Simulation summary

- a-InGaZnO4 with OH coverage of 6.9 nm⁻², surface O atom (bonded to Ga, and to Hf of the adsorbate; 0.3 Å below the adsorbate-free surface's top heavy atom) beside the adsorbed product of the step O-H* + Hf(NMe2)4 → O-Hf(NMe2)3* + HNMe2, surface coverage 0.86 nm⁻²: r²SCAN+rVV10 (remark: one small patch, and a learned potential made the glass; the surface is metastable, as it has a lower form; the product may have lower forms) O–Ga bond length 1.81 angstrom, substrate–adsorbate bond distance d(O–Hf) 1.91 angstrom
- the reaction SiH3* → SiH2* + H* on Ni/Si-terminated NiSi(111): optB88-vdW//rev-vdW-DF2 (remark: not checked against measurements) ΔE_rxn (species adsorbed separately) -0.39 eV
- unimolecular decomposition of CHF2CF2CH2F(g) to CHF2CFCH2F(g) and F(g), parent molecule: 1,1,2,2,3-pentafluoropropane: CCSD(T)//ωB97X-D3(BJ) (remark: not checked against measurements) bond dissociation energy D_0 5.06 eV
- parallel bilayer of InSe with its upper layer shifted 1/6 of the cell's long diagonal from AbbA AbbA stacking, under a vertical pressure of 0.5 GPa, sites lettered from the bottom, anions in capitals, AbbA BccB is at 1/3: r²SCAN+rVV10 (remark: not checked against measurements) energy (enthalpy) relative to AbbA BccB stacking 73.38 meV per unit cell, distance from the top atomic plane of the lower layer to the bottom atomic plane of the upper layer 3.430 angstrom, electrostatic potential difference (vacuum above minus vacuum below) 0.8 mV
- reaction Ti(N(CH3)2)3(NH2)(Cp)* → Ti(HN(CH3)2)(N(CH3)2)2Cp(NH)* on N/Ti-terminated TiN(100): rev-vdW-DF2 (remark: this method puts whole depositions too far uphill) ΔE_rxn (species adsorbed separately) -0.89 eV
- 4H-SiC, Si vacancy defect, quasi-cubic (k) Si site, total magnetic moment 3 μB for q = -1 and 2 μB for q = -2, metastable configuration for q = -1: HISS (remark: such values missed their lab check) relaxation energy in charge state -1, from the equilibrium geometry of charge state -2 0.41 eV, Huang–Rhys factor for lattice relaxation after the charge-state change -2 → -1, evaluated in charge state -1 5.9, energy of the effective phonon mode at charge -1, 1D configuration coordinate for the -1/-2 transition 63 meV, relaxation energy in charge state -2, from the equilibrium geometry of charge state -1 0.43 eV, Huang–Rhys factor for lattice relaxation after the charge-state change -1 → -2, evaluated in charge state -2 5.5, energy of the effective phonon mode at charge -2, 1D configuration coordinate for the -1/-2 transition 70 meV
- monoclinic HfO2 [P21/c], N on O's site, charge +2, spin 1/2, on the O site with 3 Hf at a mean 2.08 Å, about C1 symmetry, nucleus: O with 1 N at 1.39 Å and 3 Hf at 2.26 to 2.28 Å, 1.39 Å from the atom with the most spin: HSE06 smallest-magnitude principal value of the ¹⁷O hyperfine tensor 6.71 MHz, ¹⁷O principal hyperfine coupling constant (middle by magnitude) 10.4 MHz, principal component of A(¹⁷O) with the largest absolute value -55.7 MHz, core correction A1c to the ¹⁷O Fermi-contact hyperfine coupling 15.4 MHz
- a 2-atom Ta cluster on bare GaN(10-10), unreacted with the surface: HSE06+D3(BJ)//r²SCAN+rVV10 (remark: the same calculation in r2SCAN+rVV10 missed its lab check; rests on an intact structure that is metastable against reacting with the surface) energy of the heaped or upright form less the flat-lying form 2.79 eV